Simulation summary

According to harmonic transition-state theory on RPBE//rev-vdW-DF2, decomposition of adsorbed C$_2$H$_5$ to adsorbed CH$_3$ and adsorbed CH$_2$ on Al/Sc-terminated Al$_3$Sc(111) has a log10 of the forward rate constant in s⁻¹ (200 °C) of -5.1, a log10 of the forward rate constant in s⁻¹ (300 °C) of -1.8, a log10 of the forward rate constant in s⁻¹ (400 °C) of 0.5 and a log10 of the backward rate constant in s⁻¹ (300 °C, per site at unit coverages) of -3.8.
At the HSE06-D3//r2SCAN+rVV10 level, HCl on F/H-terminated GaN(10$\bar{1}$0) (one F atop every surface Ga, one H atop every surface N) (not dissociated, surface concentration 1.01E14 cm-2) (remark: not checked against measurements; at best metastable, as a reacted form is lower in r2SCAN+rVV10) shows an adsorption energy (negative if bound) of -0.48 eV.
At the PBEsol ΔSCF on r2SCAN+rVV10 geometries level, a C atom (in C4H9O; bonded to 2 H, O and C) of reacted butanal (turned into C4H9O (with H from the slab, on Si)) on Si0.5Ge0.5(100)-(2×1), with one H on each dimer atom (coverage 0.82 per nm²) (remark: not checked against measurements; one random arrangement of the alloy; other products may be lower) shows a core-level C 1s binding-energy shift (relative to C bonded to H, O and C in gaseous butanal) of -2.91 eV.
According to r2SCAN+rVV10 with HSE06 band edges, a ruthenium atom occupying a gallium lattice site in zinc-blende gallium(III) antimonide (at the chemical-potential limit giving the lowest formation energy, Δμ(Ru) = -0.71 eV, Δμ(Ga) = -0.33 eV (elemental references)) (remark: an unsure finite-size correction; the defect may not keep this charge in a larger cell; not checked against measurements) has a formation energy with Fermi level at valence band top (charge -2) of 4.17 eV and a formation energy with Fermi level at valence band top (charge -3) of 5.69 eV.
According to ωB97M-V//ωB97X-D3(BJ), the bimolecular oxidative-addition reaction between PtCl2(CO)(g) and Si2H6(g) producing Pt(SiH3)2Cl2(CO)(g) (remark: this method missed its lab check on activation energies) has an activation enthalpy at 298 K (from separated reactants, singlet path) of -80.6 kJ/mol.
At the DFT (PBEsol) level, the band of the torsion of OH bonded to Hf (mixed with the motion of the slab's own bonds; one mode per cell) at the reacting site before the step O-H* + MoO2Cl2 → O-MoO2Cl* + HCl on ($\bar{1}$11) facet of monoclinic HfO$_2$ hydroxylated to 2.3 terminal and 2.3 bridging OH sites per nm² (1.3 nm² supercell) (remark: not checked against measurements; less sure, as it couples to atoms that were held) shows an infrared intensity (per cell, field normal to the surface) of 29 km/mol.
At the r2SCAN meta-GGA level, an In atom (bonded to 7 O; to 6 O without the defect; 2.63 Å from the defect) at interstitial H (charge -1; as a hydroxyl; nearest metals Ga at 2.5 Å, Ga at 2.6 Å, Ga at 2.6 Å, Ga at 2.6 Å and In at 2.6 Å) in amorphous In-Ga-Zn oxide (In:Ga:Zn = 1:2:1) (remark: such values missed their lab check, which had only other elements; a learned potential made the glass; metals trap two of the electrons, and in HSE06 such forms are almost never as stable as charge +1) shows a quadrupole coupling C_Q of ¹¹⁵In of 238 MHz and a field-gradient asymmetry η of 0.58.
At the LAK on r2SCAN geometries level, a Zn atom (bonded to 5 O at 1.97 to 2.28 Å) in a-InGaZnO$_4$ (cooling rate 270 K/ps) (defect-free, melt-quenched sample 7) (remark: such values missed their lab check; a learned potential made the glass) shows a quadrupole coupling C_Q of ⁶⁷Zn of -15.7 MHz.
At the ωB97M-V//ωB97X-D3(BJ) level, the reaction PH$_2$Cl(g) → PHCl(g) + H(g) (remark: not checked against measurements) shows a bond dissociation energy at 0 K of 3.28 eV.
At the r2SCAN+rVV10 level, the reaction Si-O + HBr → Si-Br + H-O of one molecule with one Si-O bond in non-crystalline SiO$_2$ (transition state for attack on a representative 1.6 Å Si–O bond, attacked Si coordinated by 4 O, leaving O by 2 Si at 165° to that bond) (remark: a learned potential made the glass; the attacked bond doesn't fully break) shows an imaginary wavenumber with the rest of the glass held still of 263 cm-1, a distance from the attacked Si to the leaving O of 1.84 Å, a distance from the attacked Si to the molecule's Br of 2.62 Å, a distance from the molecule's Br to the transferred H of 2.83 Å and a distance from the leaving O to the transferred H of 0.98 Å.
According to PBEsol ΔSCF on HSE06 geometries, an O atom (bonded to 2 Si at 1.64 Å with an angle of 164°; 2.4 Å into the amorphous SiO2 from the Si/SiO2 interface at the channel's upper face) in a stack of HfO$_2$/SiO$_2$/Si(001) (remark: atoms' shifts narrowly missed their lab check; one small model of the interface) has a core-level O 1s binding-energy shift (relative to the mean line inside the amorphous SiO2 on the channel's upper face) of 0.11 eV, an initial-state part of the O 1s shift (relative to the mean line inside the amorphous SiO2 on the channel's upper face) of 0.20 eV and a final-state (screening) part of the O 1s shift (relative to the mean line inside the amorphous SiO2 on the channel's upper face) of -0.09 eV.
At the r2SCAN meta-GGA level, wolfram in Im$\bar{3}$m (fully relaxed (001)[100] shear deformation) shows a strain normal to the plane (at 1.4% shear strain) of 0.0 %, a strain normal to the plane (at 3.5% shear strain) of 0.0 %, a strain normal to the plane (at 7% shear strain) of 0.1 %, a strain normal to the plane (at 10.5% shear strain) of 0.3 %, a strain normal to the plane (at 14% shear strain) of 0.6 % and a strain normal to the plane (at 17.5% shear strain) of 1.2 %.